formula	space group	case	theory	remark	calculated band gap [eV]
BaMgAg2Nb2O8	P-3, No. 147	-	HSE06	-	4.0
PbMg2Cl6	P-31m	-	HSE12s	-	5.2
Hg3Zn5S6Te2	P3m1	-0.5% uniaxial strain along [0001]	revPBE0	-	1.3
copper aluminate spinel	-	+1% [111] uniaxial strain, lateral dimensions fixed	HSE06	doubtful: the run may have ended in a false, metastable or unconverged electronic or spin state	0.0